{"formula": "VRh₃", "sg": "P6₃/mmc", "xc": "MACE-MPA-0 (machine-learned potential)", "energy of formation [eV per atom]": -0.4}
{"formula": "LuTiGe", "sg": "P4/nmm", "xc": "MACE-MPA-0 (machine-learned potential)", "energy of formation [eV per atom]": -0.7}
{"formula": "double perovskite LiBa₂ReO₆", "xc": "vdW-DF-cx", "energy of formation [eV per atom]": -2.7}
{"formula": "Li₃BiSe₃S", "sg": "Cm", "xc": "rev-vdW-DF2", "energy of formation [eV per atom]": -0.7}
{"formula": "NaBe₄P₃", "sg": "R3̄m", "xc": "r²SCAN+rVV10", "remark": "doubtful: it includes the strain energy of another functional's geometry", "energy of formation [eV per atom]": -0.4}
{"formula": "VCo", "sg": "Pm3̄m", "xc": "MS1", "energy of formation [eV per atom]": -0.3}
{"formula": "Sc₃AgZn₃Si₂", "sg": "P6̄2m", "xc": "hybrid DFT (HSE06)", "remark": "doubtful: it includes the strain energy of another functional's geometry", "energy of formation [eV per atom]": -0.6}
{"formula": "Rb₂AgAlI₆", "sg": "Fm3̄m", "xc": "DFT (PBEsol)", "energy of formation [eV per atom]": -1.0}
{"formula": "RuRh₂Al₄", "sg": "Cmmm", "xc": "rSCAN", "remark": "doubtful: it includes the strain energy of another functional's geometry", "energy of formation [eV per atom]": -0.9}
{"formula": "BeZnGe2Sb4", "sg": "I-4", "xc": "DFT (PBEsol)", "energy of formation [eV per atom]": 0.1}
{"formula": "MnHfH₆", "sg": "R3̄m", "xc": "DFT (r2SCAN)", "energy of formation [eV per atom]": 0.0}
{"formula": "ordered LiMgAs₀.₅P₀.₅", "sg": "P4̄m2", "case": "2/2 superlattice", "xc": "PET-OMAD-S (machine-learned potential)", "energy of formation [eV per atom]": -0.8}